First-principles data

Calculations on a surface Zn atom (bonded to 3 O, and to O of the adsorbate; 1.3 Å below the adsorbate-free surface's top heavy atom) beside intact adsorbed H2O on hydroxylated wz-ZnO(0001) (5.6 μ-OH nm⁻²) (areal coverage of 0.92 per square nanometer) with PBEsol ΔSCF on r2SCAN+rVV10 geometries (remark: the slab has an unscreened polarization field; the slab's own field lowers the top's lines by roughly 0.2 eV against the substrate's; a bond of the surface opens) yield a binding energy offset of the zinc 2p3/2 photoemission peak from the substrate's own peak of 0.31 eV.